First-principles data

1. reduced-density amorphous InGaZnO₄ (ρ = 5.53 g cm⁻³), 24 Ga atoms, defect-free quenched configuration #2: r²SCAN with semicore states (remark: such values missed their lab check; a learned potential made the glass) mean absolute ⁷¹Ga quadrupolar coupling constant C_Q over all sites 18.5 MHz, magnitude of the ⁷¹Ga quadrupole coupling constant C_Q averaged over the 18 atoms with 4 O nearest neighbors 18.2 MHz, magnitude of the ⁷¹Ga quadrupole coupling constant C_Q averaged over the 6 atoms with 5 O nearest neighbors 19.2 MHz